According to PBE, VMoN2 (P63/mmc) (+1.6% biaxial strain parallel to (0001)) has an a-axis length of 2.840 angstrom, a c of 10.97 angstrom, a mass per unit volume of 7.580 g/cm³, an average distance from each atom to its closest neighbor of 2.111 angstrom, a shortest V nearest-neighbour distance of 2.084 angstrom and a distance from V to its farthest first-shell neighbor of 2.084 angstrom.